First-principles data

Mg substituting for W at the (112)[1-10] symmetric tilt grain boundary in C11b WSi2, one solute atom per 0.82 nm²
functional: r2SCAN
remark: not checked against measurements
segregation energy at the most stable site, relative to a substitutional site in bulk WSi2 (negative = favorable segregation): -1.27 eV

P replacing W at the coincidence heterointerface of the tetragonal polymorph of WSi2, (110) face, and the Ti-terminated (111) face of TiN, substitutional at the W site under greatest compression, 0.71 nm² per solute, 4:9 supercell matching, rotation 0.2°, in-plane strain in TiN of 1.2% and 0.4%
functional: r2SCAN
remark: not checked against measurements; an idealized interface, with no sites tried inside the TiN
E_seg relative to a substitutional site in bulk WSi2 (negative if bound): -0.45 eV

Si-site Sb at the commensurate WSi2(110)/TaN(0001) heterointerface, with tetragonal WSi2 and Ta-terminated TaN of WC type, substitutional at the Si site under greatest compression, 0.71 nm² per solute, 4:9 supercell matching, rotation 0.2°, in-plane strain in TaN of 3.1% and 2.3%
functional: r2SCAN
remark: not checked against measurements; an idealized interface, with no sites tried inside the TaN
E_seg relative to a substitutional site in bulk WSi2 (negative if bound): 0.23 eV